At the GGA-PBE level, Li$_2$Ca$_5$Ag (I4/mcm) shows a magnetization M of 0.0 μB/atom.

According to GGA-PBE, CsFeO$_2$ (Fd-3m) has a magnetization M of 0.0 μB/atom.